formula; space group; expt.; functional; result
trigonal ErSc3In2N6; P3m1; -; GGA-PBEsol; "density ρ 7.095 g/cc; average nearest-neighbour interatomic distance 2.280 Å; a-axis length 3.247 Å; c lattice constant 15.79 Å; mean distance between the erbium site and the 6 closest atoms 2.329 Å"
triclinic Sn3GeS8; P1; -; r²SCAN; "density ρ 3.468 g/cc; average nearest-neighbour interatomic distance 2.328 Å; a-axis length 6.227 Å; unit cell dimension b 6.371 Å; c lattice constant 8.271 Å; average bond length from Sn to its 4 closest atoms 2.413 Å"
monoclinic CsNaCdO2; C2/m; -; HSE; "density ρ 5.214 g/cc; average nearest-neighbour interatomic distance 2.401 Å; a-axis length 12.56 Å; unit cell dimension b 3.845 Å; c lattice constant 9.306 Å; conventional-cell β 121.7 degrees"
BaLi2AlS4; I222; -; r²SCAN; "density ρ 2.827 g/cc; average nearest-neighbour interatomic distance 2.431 Å; a-axis length 6.683 Å; unit cell dimension b 6.684 Å; c lattice constant 8.058 Å; mean distance between the lithium site and the 4 closest atoms 2.527 Å"
rhombohedral BaCa3Sn8; R32; -; r²SCAN; "density ρ 4.993 g/cc; average nearest-neighbour interatomic distance 3.009 Å; a-axis length 10.68 Å; c lattice constant 12.19 Å; mean distance between the tin site and the 3 closest atoms 2.843 Å"
rhombohedral KBa2O6At; R-3; -; r²SCAN; "density ρ 5.926 g/cc; average nearest-neighbour interatomic distance 2.191 Å; a-axis length 6.371 Å; c lattice constant 14.82 Å; mean distance between the potassium site and the 6 closest atoms 2.558 Å"
Si2GeO6; Cm; -; r²SCAN; "density ρ 4.792 g/cc; average nearest-neighbour interatomic distance 1.798 Å; a-axis length 13.19 Å; unit cell dimension b 2.734 Å; c lattice constant 4.324 Å; conventional-cell β 92.68 degrees"
antiperovskite La3CSn; -; a = 5.133 Å (cubic antiperovskite); r²SCAN; "density ρ 6.383 g/cc; average nearest-neighbour interatomic distance 2.827 Å; a-axis length 5.222 Å; mean distance between the tin site and the 12 closest atoms 3.693 Å"